Calculated properties

* Y3InN (space group Pm-3m): PET-MAD-S 1.6 (machine-learned potential) volume 23 Å³ per atom
* HgSbP (space group P3m1): DFT (r2SCAN) (remark: doubtful: it relaxed to a cell whose proportions differ from the given one's by over 8%; without LO-TO splitting) highest zone-center phonon frequency 281 cm⁻¹
* Ru2Co2NiAl5 (space group Amm2): MACE-MPA-0 (machine-learned potential) volume 13 Å³ per atom
* Bi2Si3O9 (space group P6_3/m), Hg incorporated on the Bi sublattice (Hg_Bi), site fraction 1/4: rev-vdW-DF2 (remark: doubtful: it includes the strain energy of another functional's geometry) substitution energy 4.7 eV